First-principles data

Sc at a substitutional site (ScC) in diamond (carbon) (charge state -1, free-carrier scattering neglected, defect concentration 1 × 10²⁰ cm⁻³) was studied in PBEsol (partly with r2SCAN force constants) + T-matrix and Boltzmann transport (remark: the same calculation in r2SCAN missed its lab check on dopants that give free carriers; may not be converged in the phonon mesh; from a small supercell, whose images affect the defect strongly), where its lattice thermal conductivity suppression (1 − κ$_L$/κ$_L$,0) at room temperature equals 80 % and its defect-induced thermal resistivity at room temperature equals 1.7 m K/kW. Ti incorporated on the Al sublattice (TiAl) in w-aluminum nitride (charge state +1, free-carrier scattering neglected, defect concentration 1 × 10²⁰ cm⁻³, directionally averaged) was studied in r2SCAN + T-matrix and Boltzmann transport (remark: this method missed its lab check on dopants that give free carriers; the defect's scattering is probably a little low), where its lattice thermal conductivity suppression (1 − κ$_L$/κ$_L$,0) at room temperature equals 34 % and its defect-induced thermal resistivity at room temperature equals 1.5 m K/kW. Within HSE06 (partly with r2SCAN force constants) + T-matrix and Boltzmann transport, B on Zr's site in monoclinic ZrO2 in P21/c (charge -1, B relaxed off the site, like an interstitial beside a vacancy, no free-carrier scattering, 1e20 defects/cm³, averaged over directions) (remark: the same calculation in r2SCAN missed its lab check on dopants that give free carriers; the defect's scattering is probably a little low; the host's anharmonic force constants fit less well than usual) is found to have a lattice thermal conductivity suppression (1 − κ$_L$/κ$_L$,0) at room temperature of 21 % and a defect-induced thermal resistivity at room temperature of 23 m K/kW. As incorporated on the Ga sublattice (AsGa) in wurtzite gallium nitride (charge state +2, free-carrier scattering neglected, defect concentration 1 × 10²⁰ cm⁻³, directionally averaged) was studied in PBEsol (partly with r2SCAN force constants) + T-matrix and Boltzmann transport (remark: the same calculation in r2SCAN missed its lab check on dopants that give free carriers; the defect's scattering is probably a little low), where its lattice thermal conductivity suppression (1 − κ$_L$/κ$_L$,0) at room temperature equals 25 % and its defect-induced thermal resistivity at room temperature equals 1.5 m K/kW. Within r2SCAN + T-matrix and Boltzmann transport, Fe in an interstitial position ($\mathrm{Fe_{i}}$) in zinc-blende aluminum arsenide in F$\bar{4}$3m (neutral defect with 2 unpaired electrons, concentration 1 × 10²⁰ cm⁻³) (remark: this method missed its lab check; leaves out scattering by the defect's spin or reorientation) is found to have a lattice thermal conductivity suppression (1 − κ$_L$/κ$_L$,0) at room temperature of 50 % and a defect-induced thermal resistivity at room temperature of 9.9 m K/kW. Cl incorporated on the C sublattice (ClC) in 3C-silicon carbide in F$\bar{4}$3m (charge state +1, free-carrier scattering neglected, defect concentration 1 × 10²⁰ cm⁻³) was studied in PBEsol (partly with r2SCAN force constants) + T-matrix and Boltzmann transport (remark: the same calculation in r2SCAN missed its lab check on dopants that give free carriers; the defect's scattering is probably a little low; may not be converged in the phonon mesh; from a small supercell, whose images affect the defect strongly), where its lattice thermal conductivity suppression (1 − κ$_L$/κ$_L$,0) at room temperature equals 54 % and its defect-induced thermal resistivity at room temperature equals 2.5 m K/kW. Within r2SCAN + T-matrix and Boltzmann transport, C incorporated on the O sublattice (CO) in α-alumina (defect charge -1, spin moment 1 μ$_B$, n$_{def}$ = 1×10²⁰ cm⁻³, scattering by free carriers excluded, direction-averaged) (remark: this method missed its lab check on dopants that give free carriers; the defect's scattering is probably a little low; leaves out scattering by the defect's spin or reorientation) is found to have a lattice thermal conductivity suppression (1 − κ$_L$/κ$_L$,0) at room temperature of 7.0 % and a defect-induced thermal resistivity at room temperature of 1.9 m K/kW. Within PBEsol (partly with r2SCAN force constants) + T-matrix and Boltzmann transport, B incorporated on the N sublattice (BN) in beta-silicon nitride (1 × 10²⁰ cm⁻³ uncharged defects, N sublattice (2c, on the C$_3$ axis), B displaced from the ideal site on relaxation, orientation-averaged) (remark: the same calculation in r2SCAN missed its lab check; this method makes the pure crystal's conductivity far too high; a defect's relative effect may be much too large) is found to have a lattice thermal conductivity suppression (1 − κ$_L$/κ$_L$,0) at room temperature of 34 %.